Compound, System, Theory, Remark, Result
"dehydrated amorphous SiO₂ with strained, exposed Si sites and 1.4 free OH/nm²", "Cl atom (in BCl2; bonded to B; one of 2 alike) of reacted BCl3 (split into BCl2 (on O) and Cl (on Si)), coverage 0.69 per nm²", r2SCAN ΔSCF on r2SCAN+rVV10 geometries, "its lab check passed, but had no case like this; one small patch, and a learned potential made the glass; the surface is metastable, as it has a lower form; other products may be lower", "core-level Cl 2p3/2 binding energy (from the vacuum level of the adsorbate-free surface, calibrated to one measured line) 206.05 eV"
"Ru(0001), with a quarter layer of O in hcp hollows (2×2)", "Cl atom (in Cl2Ge; bonded to Ge, and to Ru of the surface) of reacted GeCl4 (split into Cl2Ge (on O and Ru) and 2 × Cl (on Ru)), coverage 0.99 per nm²", r2SCAN ΔSCF on r2SCAN+rVV10 geometries, "its lab check passed, but had no case like this; other products may be lower", "core-level Cl 2p3/2 binding energy (from the Fermi level, calibrated to one measured line) 198.17 eV"
"OH/H-terminated Si(100)-(2×1) (one of each per dimer, all OH on the same side of the dimer row)", "Cl atom (in AlCl; bonded to Al) of the adsorbed product of the step O-H* + O-AlCl2* → (O)2AlCl* + HCl (earlier: AlCl3 monomer binds at O-H and loses Cl as HCl), coverage 0.85 per nm²", PBEsol ΔSCF on r2SCAN+rVV10 geometries, "its lab check passed, but had no case like this; the product may have lower forms", "core-level Cl 2p3/2 binding energy (from the vacuum level of the adsorbate-free surface, calibrated to one measured line) 204.74 eV"